Si(100)-(2×1), with one NH2 and one H on each dimer, and every NH2 on the same side of the row, reaction C4H9S* → C4H8 + SH* at a full inhibitor layer of butanethiol (bound by BuSH + NH2* → C4H9S* + NH3; 3.4 per nm²), 1.18 nm² cell
functional: transition-state theory on r2SCAN+rVV10
remark: this method missed its lab check on layers' densities and losses
log10 of the net rate per site in s⁻¹, ignoring competing reactions (150 °C): -14.4
log10 of the net rate per site in s⁻¹, ignoring competing reactions (250 °C): -8.9
log10 of the net rate per site in s⁻¹, ignoring competing reactions (350 °C): -5.1
log10 of the net rate per site in s⁻¹, ignoring competing reactions (450 °C): -2.3

RhAl (space group Pm-3m), W substituting for Al at the (110) antiphase boundary, R = 1/2[1-11], after in-plane sliding away from the ideal structure
functional: PBEsol on r2SCAN geometries
remark: not checked against measurements
segregation energy (on the site nearest the fault plane, negative if bound): -1.307 eV

Y3Ge4 (space group Cmcm), relaxed using the r2SCAN functional, a the shortest axis and c the longest
functional: LAK
ballistic conductance per area (across the (001) plane): 0.280 ×10¹⁵ S/m²
ballistic conductance per area (across the (100) plane): 0.290 ×10¹⁵ S/m²
ballistic conductance per area (across the (010) plane): 0.226 ×10¹⁵ S/m²
ballistic conductance per area (across the (110) plane): 0.284 ×10¹⁵ S/m²
ballistic conductance per area (across the (101) plane): 0.289 ×10¹⁵ S/m²
ballistic conductance per area (across the (011) plane): 0.233 ×10¹⁵ S/m²

Mo(N(CH3)2) adsorbed on Mo(110) precovered with 10.7 O per nm², cell cross-section 1.12 nm^2
functional: rev-vdW-DF2
remark: this method missed its lab check on clean surfaces; the layer rearranges into a higher form than its reference, and a lower one may exist; the layer has a lower arrangement that the search missed
formation energy (against Mo(s), CH4(g), NH3(g) and H2(g)): 2.06 eV
change in adsorption energy from the clean surface (positive if weaker): 0.28 eV